When the reaction Ge2H6(g) + H* → GeH3* + GeH4(g) (exchange with a surface group; the molecule's Ge atom gives one of its own H atoms to the leaving group, and takes the surface's) at a surface Si atom on H-covered Si(111) (1.15 nm² cell) is calculated with ωB97M-V//r2SCAN+rVV10 (remark: not checked against measurements), the adsorption energy before reaction (negative if bound) is -0.28 eV, the reaction energy (from the separated reactants to the separated products) is -0.20 eV, the reaction energy (from the separated reactants to the adsorbed products, before desorption) is -0.41 eV and the desorption energy of the gaseous product is 0.21 eV.